Formula & Space group & Functional & Result \\
\hline
ordered Ba$_{0.5}$Sr$_{0.5}$NiO$_3$ & P-6m2 & r2SCAN+U & in-plane (ab) electron effective mass 2.5 m0; electron effective mass along the c axis 1.4 m0 \\
Ca$_4$RaTe$_5$ & C2/m & r2SCAN+rVV10 & effective electron mass m*$_e$ (∥ [10−1]) 0.35 m0; effective electron mass in the b direction 0.36 m0; m$_e$* (21° from [101]) 0.45 m0 \\